Simulation summary

Compound  Space group  System  Functional  Average volume per atom [A^3/atom]
BaLaTi2O6  P4/mmm  at 5 GPa  SevenNet-l3i5 (machine-learned potential)  12.4
Ba2Mg4InSn3  P-4m2  -  GGA-PBEsol  28.3